Computed values

We ran LDA on the (11-20) face of Cs1 P2 Rb1 Zn2 (P-3m1, No. 164) (4.1 Å thin film) and found that its IP is 2.82 eV. We ran PET-OMAD-S (machine-learned potential) on a neutral barium vacancy defect in Ag1 Au4 Ba2 Si3 (P-4m2, No. 115) (30 atoms per supercell, pure elements as reference) and found that its formation energy is 3.32 eV. We ran GGA-PBEsol on Al3 Os1 U2 (P6_3/mmc, No. 194) and found that its ΔE_f is -0.14 eV atom⁻¹. When a neutral selenium vacancy defect (site 3 of 3) in B1 Sc6 Se5 (C2/m, No. 12) (36-atom supercell) is calculated with LDA, the DOS within ~0.4 eV of E_F is 0.477 states/eV per atom. When the (100) face of C1 Hf5 N4 (C2/m, No. 12) (18.5 Å thin film) is calculated with r²SCAN, the mean nearest-neighbor separation is 2.200 Å, the slab thickness d between the centres of the outermost atoms is 17.32 Å and the min. internuclear distance is 2.018 Å. We ran GGA-PBEsol on Bi2 Ga1 Zr6 (P-62m, No. 189) and found that its C33 is 146.7 GPa, its C44 is 64.96 GPa, its Poisson's ratio (Voigt–Reuss–Hill average) is 0.291, its speed of sound (longitudinal, polycrystalline) is 4.625 km/s, its transverse sound velocity v_t of the polycrystalline aggregate is 2.511 km/s and its Debye temperature (elastic) is 297.1 K. When tin at the vanadium position in Mo2 N4 Ti1 V1 (P3m1, No. 156) (1-in-4 replacement) is calculated with r²SCAN, the cell parameter a is 2.861 Å, the c lattice constant is 11.14 Å, the avg. dopant–NN distance (6 neighbors) is 2.217 Å and the ΔV_atom/V_atom is 3.045 %. We ran GGA-PBEsol on Co1 In3 Mg1 (Pm-3m, No. 221) and found that its average volume per atom is 23.4 Å3/atom.